DFT results

Task: estimate the HSE06-D3(BJ)//r2SCAN+rVV10 with a ωB97M-V cluster correction result for the etch step (*O)3Si(OCH3) + HF(g) + HF(g) → (*O)2SiF(OCH3) + *OH + HF(g) (HF breaking the Si-O back bond, with a second HF as the proton's relay) on OCH₃-terminated α-cristobalite SiO₂(101) at 4.9 OCH₃ nm⁻² (cell area 1.63 nm²) (remark: not checked against measurements).
Answer: total adsorption energy of the two co-adsorbed reactants (negative for exothermic adsorption) -0.86 eV, reaction energy from separated reactants to separated products 0.46 eV and E(adsorbed products) − E(separated reactants) 0.10 eV